Calculations on LaIn2Bi3 (Cmmm) with r²SCAN+rVV10 yield a Re ε_r at 633 nm wavelength of -13 and an imaginary relative permittivity (2nk) at 633 nm of 26.
With DFT-r2SCAN, we obtain for Y3Ni7Ge4 (C2/m) a Re ε_r at 633 nm wavelength of -2.0 and an imaginary relative permittivity (2nk) at 633 nm of 18.